Simulation summary

Within PBEsol, Ga substituting for Au (next to 2 In, 4 Mg and 3 Y) in Mg2Y3Au3In (space group Cm) (1 in 9) is found to have a substitution energy of 0.68 eV. Within HISS, Sn substituting for Al (next to 10 Al and 3 Co) in Co2Al5 (space group P63/mmc) (1 in 20) is found to have a density of states within about 0.4 eV of the Fermi level of 0.169 states/eV per atom. Ca2CdBi2 (space group Cmc21) was studied in PBEsol, where its formation energy equals -0.69 eV/atom. Within r2SCAN, a substitutional arsenic impurity at the selenium site in ordered GeS1.5Se0.5 (space group Cm) (1 in 6) is found to have a net spin moment of the cell of 1 μB and a largest spin moment on one atom of 0.450 μB. Within optB88-vdW, a neutral oxygen monovacancy in B1 ZnO (32-atom cell, Zn-rich) (remark: doubtful: it includes the strain energy of another functional's geometry) is found to have a formation energy of 1.38 eV. Within SevenNet-l3i5 (machine-learned potential), a neutral titanium-on-zinc antisite in ZnTiN2 (space group I-42d) (40-atom cell, from the pure elements) is found to have a formation energy of -1.95 eV. Within r2SCAN, a substitutional boron impurity at the sulfur site (site 1 of 2) in Y8CP3S4 (space group R-3m) (1 in 8) is found to have a density of states within about 0.4 eV of the Fermi level of 0.212 states/eV per atom. Ru substituting for Si in SiN2 (space group Pa-3) (1 in 16) was studied in LDA, where its net spin moment of the cell equals 2 μB and its largest spin moment on one atom equals 1.453 μB.